## short-circuited TiN(111)/wz-Al0.67Sc0.33N(0001)/TiN(111) heterostructure with each electrode terminated by its Ti plane, 8 cation planes thick, ordered alloy with zigzag chains of the rarer cation, rock-salt TiN strained to fit the film, abrupt single-domain model, with 1 N removed and 1 O added for each outermost cation at its top interface, polarized toward the top interface, planes counted from the interface that the polarization points away from
r2SCAN+rVV10 results
remark: not checked against measurements; the electrode is strained by up to 5.6%
mean cation Bader charge in cation plane 7: 2.25 e
mean cation Bader charge in cation plane 8: 1.08 e

## shorted FeCAP made of (001)-oriented Pca21 Hf0.5Zr0.5O2 and (111)-oriented, tantalum-terminated TaN electrodes, 8 cation planes thick, ordered alloy, rock-salt TaN strained to fit the film, abrupt single-domain model, polarization counted from cubic fluorite, with 1/2 N added for each outermost cation at its top interface, polarized toward the top interface, planes counted from the interface that the polarization points away from
r2SCAN+rVV10 results
remark: not checked against measurements; an electrode reconstructed; the film became distorted at an interface
mean cation Bader charge in cation plane 7: 2.46 e
mean cation Bader charge in cation plane 8: 2.34 e